[r2SCAN ΔSCF on r2SCAN+rVV10 geometries] bare Cu(111), Ru atom (bonded to 8 C, and to Cu of the surface) of intact adsorbed RuCpEt(CO)2, coverage 1.14 per nm² (remark: not checked against measurements; less sure for a transition metal in a compound): core-level Ru 3d5/2 binding-energy shift (relative to Ru bonded to 8 C in gaseous RuCpEt(CO)2, after adding the adsorbate-free surface's work function) = -1.69 eV, initial-state part of the Ru 3d5/2 shift (relative to Ru bonded to 8 C in gaseous RuCpEt(CO)2, after adding the adsorbate-free surface's work function) = 1.12 eV, final-state (screening) part of the Ru 3d5/2 shift (relative to Ru bonded to 8 C in gaseous RuCpEt(CO)2, after adding the adsorbate-free surface's work function) = -2.81 eV
[PBEsol ΔSCF on r2SCAN+rVV10 geometries] clean monoclinic HfO₂(001) surface, Ru atom (bonded to 4 O, and to O of the surface) of intact adsorbed RuO4, θ = 0.95 nm⁻² (remark: not checked against measurements; the surface is metastable, as it has a lower form; a bond of the surface opens; less sure, as electrons probably drifted into a level that the hole pulls down; less sure for a transition metal in a compound): shift in Ru 3d5/2 core ionisation energy relative to ruthenium attached to 4 O in RuO₄ gas = -4.20 eV